When the point defect C_{O} in HfZrO4 (Pc) (polar orthorhombic phase, Hf and Zr in alternate (001) planes, charge +2, at a 4-fold site of O, C1 symmetry, local vibrational mode: the 2nd highest of 2, an asymmetric O-C-Zr stretch) is calculated with DFT-r2SCAN (remark: its lab check passed, but had no case like this), the harmonic isotope shift ν(¹³C) − ν(¹²C) for substitution of the defect C atom is -24.9 1/cm and the Δω_harm (¹⁶O → ¹⁸O at an O site 1.50 Å from the defect C) is -7.4 1/cm.
When Sn_{In}–O_{i} in InGaZnO4 (P2/m) (Ga and Zn ordered in rows, charge +1, C1 symmetry, local vibrational mode: the only one, mainly a stretch of O-O) is calculated with DFT-r2SCAN (remark: its lab check passed, but had no case like this; the structure may be metastable in r2SCAN), the ν_harm(¹⁸O) − ν_harm(¹⁶O) for isotopic substitution of the defect O is -25.2 1/cm and the Δω_harm (¹⁶O → ¹⁸O, one O at 1.44 Å from the defect O) is -30.5 1/cm.
When Si_{As}–H_{i} in GaAs (charge 0, nearly C3v symmetry, local vibrational mode: the 4th highest of 6) is calculated with DFT-r2SCAN, the deuterium isotopic shift Δν in the harmonic approximation (D substituted for the defect H) is -7.1 1/cm, the H/D wavenumber ratio in the harmonic approximation on deuteration of the defect is 1.022 and the ²⁸Si→³⁰Si isotope shift of the harmonic frequency for the defect's Si atom is -6.7 1/cm.
When Y_{Zr}–H_{i} in monoclinic ZrO2 (charge 0, C1 symmetry, local vibrational mode: the highest of 2, mainly a stretch of O-H) is calculated with DFT-r2SCAN, the deuterium isotopic shift Δν in the harmonic approximation (D substituted for the defect H) is -968.5 1/cm, the H/D wavenumber ratio in the harmonic approximation on deuteration of the defect is 1.376 and the Δω_harm (¹⁶O → ¹⁸O at an O site 0.97 Å from the defect H) is -11.0 1/cm.